First-principles data

formula	space group	case	theory	remark	electron affinity χ [eV]	experimental value
ordered GaTe0.5Se0.5	P3m1	ultrathin sheet, 3-layer slab	PBE0@PBE	doubtful	4.3	-
AlN	F-43m	(110) facet, t_film = 7.8 Å	HSE03	-	2.9	AlN (P63mc): electron affinity = 1.9 eV
SnO2	I-42d	(110) facet, t_film = 6.2 Å	DFT (PBE)	-	6.0	SnO2 (phase not stated): electron affinity = 4.3 eV (conduction band minimum relative to vacuum)
NiBr2	R-3m	ultrathin sheet, 3-layer slab	PBE+D3(BJ)	-	5.3	-
Y2OTe2	P-6m2	(11-20) facet, t_film = 4.0 Å	r2SCAN meta-GGA	-	3.4	-
alpha-SnS	-	(110) facet, t_film = 5.7 Å	HSEsol	-	4.3	SnS (Pnma): electron affinity = 3.65 eV (single crystal, 300 K, XPS and IPES)
SrPbF4	R-3m	(11-20) facet, t_film = 8.3 Å	DFT (PBEsol)	-	1.4	-
SnSi5	Imm2	(010) facet, H-terminated 11.9 Å slab	DFT (PBEsol)	-	3.8	-